Simulation summary

Within HSE06 on r2SCAN geometries, an In atom (neighbours O at 2.01, 2.05, 2.08, 2.26 and 2.34 Å; nearest metal In at 3.27 Å; 2.51 Å from the defect) at an O vacancy (charge +2; the missing O was bonded to 3 In and 1 Zn; nearest metals In at 2.5 Å, In at 2.5 Å, In at 2.6 Å, Zn at 2.7 Å and In at 3.3 Å) in amorphous 10:1:1 indium-gallium-zinc oxide (remark: such values missed their lab check, which had only other elements; a learned potential made the glass; the sign means little, as η is near 1) is found to have a C_Q (e²qQ/h) of ¹¹⁵In of -287 MHz and an EFG asymmetry parameter η of 0.99.